r2SCAN run on Zn3(OH)2F4 (space group Pnnm, No. 58) finished: electron effective mass along the b axis = 0.41 m0, effective electron mass in the c direction = 0.42 m0, electron effective mass me* along the a direction = 0.47 m0
r2SCAN run on AcCd (space group Pm-3m, No. 221) finished: nearest-neighbour bond length d(Ac–Cd) = 3.53 Å
r2SCAN run on ScHfCo2 (space group Fm-3m, No. 225) finished: Sc 3d contribution to N(EF) in states per eV per Sc atom = 0.24, Hf 5d contribution to N(EF) in states per eV per Hf atom = 0.45, Co 3d contribution to N(EF) in states per eV per Co atom = 0.16
r2SCAN run on V4GaC2P (space group P-6m2) finished: 3d orbital population per V atom (occupied states) = 3.9, occupied V 3d band center relative to the Fermi level = -2.94 eV, 4s orbital population per Ga atom (occupied states) = 1.2, occupied Ga 4s band center relative to the Fermi level = -6.60 eV, 4p orbital population per Ga atom (occupied states) = 2.3, occupied Ga 4p band center relative to the Fermi level = -3.40 eV